Calculated properties

compound & symmetry & system & functional & remark & shortest Mo–Mo bond length at peak stress among bonds present in the unstrained crystal [angstrom] & max. Mo-Mo interatomic distance at max. stress (zero-strain neighbor list) [angstrom] & shortest interatomic distance d(Mo–Si) at the highest stress for pairs that were neighbours before straining [angstrom] & largest separation of initially neighbouring molybdenum and silicon atoms at the highest stress reached [angstrom] \\
\hline
Mo3Si & Pm-3n & Cr3Si-type structure, in tension along [100], other stresses relaxed & DFT-r2SCAN & past the first instability in r2SCAN & 2.29 & 3.24 & 2.58 & 3.44 \\